According to PBEsol on r²SCAN+rVV10 geometries, an M-phase (P21/c) Hf0.5Zr0.5O2 (-111) film with 6 layers of metal ions and vacuum on both sides (Hf and Zr in alternate planes, bare, doped with 1 Sr for Hf and 1 O vacancy per 44 Å² cell, dopants in the second cation layer) (remark: not checked against measurements; includes a move of the O vacancy to the surface) has an E_sol (from rock-salt SrO, releasing m-HfO2) of 0.776 eV per Sr and a dopant-induced shift in the vacuum-level step ΔE_vac (dopant side minus far side) of -0.59 eV.